DFT results

[MACE-MPA-0 (machine-learned potential)] Al3GaO6 (R-3), neutral vacant Al site (site 1 of 2), 40-atom cell, from the pure elements: defect formation energy = 11.9 eV
[r²SCAN] TiNb2TaC4 (P2/m), neutral vacant Nb site (site 1 of 2), 32-atom cell, from the pure elements: defect formation energy = 5.2 eV